Q: What does PBE+rVV10L give for In4ScAlAs4N2 (P3m1) (remark: doubtful: it includes the strain energy of another functional's geometry)?
A: The ΔE_mix vs. P3m1 In4ScAlN6 and P3m1 In4ScAlAs6 is 159.3 meV per atom.